First-principles data

Li8Ca3MgF16 [P4/nmm]
functional: Slack's formula on r2SCAN's elastic constants
lattice thermal conductivity at 300 K by Slack's formula: 2.5 W/(m K)